Simulation summary

Si(110), with one H on each top Si atom, etch step (*Si)(*SiH)2SiBr + H2O(g) → (*Si)(*SiH)SiBr(OH) + *SiH2 (H2O breaking the Si-Si chain bond), 1.25 nm² cell / rev-vdW-DF2//r2SCAN+rVV10 (remark: r2SCAN+rVV10 missed its lab check on barriers) / Ea (from the adsorbed state) 2.32 eV / ETS (relative to separated reactants) 2.14 eV / activation energy of the reverse reaction 1.46 eV
(2×1)-reconstructed Ge(100) surface with each dimer atom capped by a single H, etch step (*Ge)2(*GeH)Ge• + C2F6(g) → (*Ge)2(*GeH)GeF + CF3(CF2)(g) (the dangling bond taking F from C2F6), 1.28 nm² cell / rev-vdW-DF2//r2SCAN+rVV10 (remark: r2SCAN+rVV10 missed its lab check on barriers; semilocal DFT tends to lower or remove radicals' barriers) / Ea (from the adsorbed state) 1.11 eV / ETS (relative to separated reactants) 0.89 eV / ΔE‡_rev (adsorbed products → TS) 0.57 eV / overall reaction barrier, taken as the greatest climb from any state to a later one on the energy profile including desorption 1.11 eV
OH-covered amorphous SiO2 (4.1 nm⁻²), etch step (*O)2Si(OH)2 + HF(g) + H2O(g) → (*O)SiF(OH)2 + *OH + H2O(g) (HF breaking the Si-O back bond, with H2O as the proton's relay), at a site where one Si atom starts bonded to O at 1.60, O at 1.63, O at 1.64, O at 1.64 Å, 1.45 nm² cell / HSE06-D3(BJ)//r2SCAN+rVV10 (remark: r2SCAN+rVV10 missed its lab check on barriers; one patch of a glass that a learned potential made; one site of one small amorphous model; the surface is metastable, as it has a lower form) / Ea from the adsorbed state 1.00 eV / ETS relative to the separated reactants -0.35 eV / barrier for the reverse step, starting from the adsorbed products 0.72 eV